Computed values

monoclinic HfO2 (P21/c), La on Hf's site, charge +2, spin 3/2, about C1 symmetry, nucleus: Hf with 7 O at 2.05 to 2.18 Å, 7.86 Å from the atom with the most spin | PBEsol on HSE06 geometries (remark: a lower, rearranged state exists; the isotropic part lacks core polarization) | ¹⁷⁷Hf isotropic hyperfine parameter a$_{iso}$: -6.39 MHz | ¹⁷⁷Hf anisotropic hyperfine parameter b (A∥ = a + 2b): 0.14 MHz